First-principles data

monolayer SiGeSe2 in the SnS structure, Si and Se on top, Ge and Se at the bottom, relaxed from a polar start by PBEsol (remark: not checked against measurements; another form is lower than the polar one) → cation effective charge over the full polar displacement 5.9 e